DFT results

Crystal & Case & Theory & Generalized coordinate change ΔQ, charge states 0/-1 [amu^½ Å] & ΔR$_{max}$ between charge states 0 and -1 [angstrom] \\
\hline
baddeleyite-type HfO$_{2}$ & Mo-on-Hf substitution, net spin 2 μB at charge 0 and 3 μB at charge -1 & HISS & 2.98 & 0.30 \\